Crystal	Space group	System	Method	Remark	Result
tetragonal NaCuCl2 (sodium copper chloride)	P4/mmm	-	PBE	doubtful: the gap is so narrow that the bands may be inverted	hole effective mass mh* harmonically averaged over directions 1.125 m₀
tetragonal RbLaSn2O6 (rubidium lanthanum tin oxide)	P4/mmm	under biaxial strain of +1.5% in the (100) plane	PBEsol	doubtful	hole effective mass mh* harmonically averaged over directions 2.563 m₀
Sn5Zn3S7Se	P3m1	-	PBE	doubtful: the gap is so narrow that the bands may be inverted	hole effective mass mh* harmonically averaged over directions 0.467 m₀
TlPbI3	Pm-3m	-	PBE	-	hole effective mass mh* harmonically averaged over directions 0.135 m₀; Voigt–Reuss–Hill shear modulus 5.36 GPa; Hill Young's modulus EH 14.41 GPa; elastic stiffness coefficient c11 37.56 GPa; elastic stiffness coefficient c12 4.36 GPa